First-principles data

Q: What does HSE06 give for a neutral P vacancy (site 1 of 7) in InGa4Al2P7 (space group R3m) (42-atom cell) (remark: doubtful)?
A: The total magnetic moment per cell is 1 μB.

Q: What does HSE06 give for a substitutional iron impurity at the copper site (site 3 of 3) in Mg3IrCu2 (space group P-3m1) (1 in 12) (remark: doubtful)?
A: The D(E) averaged from about 0.4 eV below to about 0.4 eV above EF is 0.294 states/eV per atom.

Q: What does LDA give for Hf3PtCu2Zn3 (space group P-62m)?
A: The D(E) averaged from about 0.4 eV below to about 0.4 eV above EF is 0.741 states/eV per atom.

Q: What does r2SCAN give for a substitutional aluminum impurity at the palladium site in TaPd2 (space group Immm) (1 in 18)?
A: The D(E) averaged from about 0.4 eV below to about 0.4 eV above EF is 0.527 states/eV per atom.